DFT results

a shorted capacitor of polar (Pca21) Hf0.5Zr0.5O2 (001) between O-ended RuO2(100) electrodes (8 cation planes thick, ordered alloy, rutile RuO2 strained to fit the film, abrupt single-domain model, polarization counted from cubic fluorite, with 1 O removed for each outermost cation at its top interface) was studied in RPBE on r2SCAN+rVV10 geometries (remark: not checked against measurements; an electrode reconstructed; sensitive to spin; such voltages were far off in lab checks, mostly with the wrong sign), where its built-in potential difference at zero D field (electron SBH, top minus bottom) equals -0.41 V.

Within TASK on r2SCAN+rVV10 geometries, a shorted capacitor of wurtzite Al0.67Sc0.33N (0001) between Mo(110) electrodes (8 cation planes thick, ordered alloy with zigzag chains of the rarer cation, bcc Mo strained to fit the film, single domain, with 1/3 F added for each outermost cation at its top interface) (remark: not checked against measurements; an interface reacted; such voltages were far off in lab checks, mostly with the wrong sign) is found to have a built-in potential difference at zero D field (electron SBH, top minus bottom) of 0.04 V.

Within r2SCAN+rVV10, a polar Pca2_1 ZrO<sub>2</sub>(001) slab between the Ti faces of two TiN(111) electrodes shorted together (8 cation planes thick, rock-salt TiN strained to fit the film, abrupt single-domain model, polarization counted from cubic fluorite, with 1/2 N added for each outermost cation at its top interface) (remark: not checked against measurements; a band edge is near the Fermi level in r2SCAN+rVV10, so carriers may spill into the film; electrons in the film probably pin an interface's barrier; such voltages were far off in lab checks, mostly with the wrong sign) is found to have a built-in potential difference at zero D field (electron SBH, top minus bottom) of 0.16 V.

Within LDA on r2SCAN+rVV10 geometries, a shorted capacitor of polar (Pca21) ZrO2 (111) between Ru(0001) electrodes (6 cation planes thick, hcp Ru strained to fit the film, abrupt single-domain model, polarization counted from cubic fluorite, with 1/2 O added and 1/2 H added for each outermost cation at its top interface) (remark: not checked against measurements; such voltages were far off in lab checks, mostly with the wrong sign) is found to have a built-in potential difference at zero D field (electron SBH, top minus bottom) of 0.25 V.

WZ AlN(0001) between (0001)-oriented ruthenium plates with no voltage across them (8 cation planes thick, hcp Ru strained to fit the film, abrupt single-domain model, with 2/3 N added for each outermost cation at its top interface) was studied in LDA on r2SCAN+rVV10 geometries (remark: not checked against measurements; such voltages were far off in lab checks, mostly with the wrong sign), where its built-in potential difference at zero D field (electron SBH, top minus bottom) equals -0.64 V.

a polar orthorhombic Hf<sub>0.5</sub>Zr<sub>0.5</sub>O<sub>2</sub>(001) thin film (space group Pca2_1) with silicon-terminated CoSi<sub>2</sub>(001) top and bottom electrodes shorted together (8 cation planes thick, ordered alloy, fluorite-type CoSi2 strained to fit the film, abrupt single-domain model, polarization counted from cubic fluorite, with 1/2 N added for each outermost cation at its top interface) was studied in LDA on r2SCAN+rVV10 geometries (remark: not checked against measurements; the electrode is strained by up to 5.1%; such voltages were far off in lab checks, mostly with the wrong sign), where its built-in potential difference at zero D field (electron SBH, top minus bottom) equals -0.35 V.

Within RPBE on r2SCAN+rVV10 geometries, an orthorhombic (Pca2_1) Hf<sub>0.5</sub>Zr<sub>0.5</sub>O<sub>2</sub>(111) ferroelectric capacitor with Ru(0001) electrodes at zero bias (6 cation planes thick, ordered alloy, hcp Ru strained to fit the film, abrupt single-domain model, polarization counted from cubic fluorite, with Zn in place of all the outermost cations and 1 O removed for each outermost cation at its top interface) (remark: not checked against measurements; such voltages were far off in lab checks, mostly with the wrong sign) is found to have a built-in potential difference at zero D field (electron SBH, top minus bottom) of 0.86 V.

Within TASK on r2SCAN+rVV10 geometries, the short-circuited TiN(111)/wz-Al<sub>0.67</sub>Sc<sub>0.33</sub>N(0001)/TiN(111) heterostructure with each electrode terminated by its Ti plane (8 cation planes thick, ordered alloy with zigzag chains of the rarer cation, rock-salt TiN strained to fit the film, abrupt single-domain model, with Hf in place of all the outermost cations at its top interface) (remark: not checked against measurements; the electrode is strained by up to 5.6%; such voltages were far off in lab checks, mostly with the wrong sign) is found to have a built-in potential difference at zero D field (electron SBH, top minus bottom) of -0.27 V.

a shorted capacitor of polar (Pca21) Hf0.5Zr0.5O2 (001) on Ti-ended TiN(111) and under Ta(110) (8 cation planes thick, ordered alloy, rock-salt TiN and bcc Ta strained to fit the film, abrupt single-domain model, polarization counted from cubic fluorite) was studied in RPBE on r2SCAN+rVV10 geometries (remark: not checked against measurements; such voltages were far off in lab checks, mostly with the wrong sign), where its built-in potential difference at zero D field (electron SBH, top minus bottom) equals 0.62 V.

Within PBEsol on r2SCAN+rVV10 geometries, an orthorhombic (Pca2_1) Hf<sub>0.5</sub>Zr<sub>0.5</sub>O<sub>2</sub>(001) ferroelectric capacitor with Mo(110) electrodes at zero bias (t = 8 cation layers, cation-ordered, Mo (bcc) strained to lattice-match the film, abrupt monodomain model, P = 0 for cubic fluorite, 1/2 excess N per outermost cation site at the upper interface) (remark: not checked against measurements; such voltages were far off in lab checks, mostly with the wrong sign) is found to have a built-in potential difference at zero D field (electron SBH, top minus bottom) of -0.01 V.